Computed values

the first intermediate in the aqueous cleavage of the Ga-P bond of Ga(OH)2(H2O)-PH2 (a cluster model of GaP) by HF, 4 further explicit waters, etchant at 1 mol/L, a path on which the metal first binds the new group; at this point: with the bond whole and no new group other than water on the metal / B3LYP-D4/C-PCM / Ga–P distance to the leaving group: 2.416 angstrom
TS2 (Ga(OH)2(H2O)-PH2 + HF, Ga–P cleavage, GaP cluster model, aq.), 6 further explicit waters, etchant at 1 mol/L, a path on which the metal first binds the new group; at this point: 2 H transfers / B3LYP-D4/C-PCM / Ga–P distance to the leaving group: 2.354 angstrom / magnitude of the imaginary wavenumber: 1083 cm^-1
transition state 1 of the Ga(OH)2(H2O)-PH2 + HF2⁻ reaction in water (Ga–P scission, cluster model of GaP), 3 further explicit waters, etchant at 1 mol/L, a path on which the metal first binds the new group; at this point: Ga-F forms and H transfer / B3LYP-D4/C-PCM / Ga–P distance to the leaving group: 2.327 angstrom / magnitude of the imaginary wavenumber: 128 cm^-1 / internuclear distance of the nascent Ga–F bond: 2.531 angstrom / angle θ between the incipient bond and the bond to the leaving group (LG): 86 °
first transition state for hydrolysis of the Ga-P bond of the GaP cluster model Ga(OH)2(H2O)-PH2 in aqueous solution, 1 further explicit water, in pure water, hydrolysis; at this point: 3 H transfers / B3LYP-D4/C-PCM / Ga–P distance to the leaving group: 2.378 angstrom / magnitude of the imaginary wavenumber: 1140 cm^-1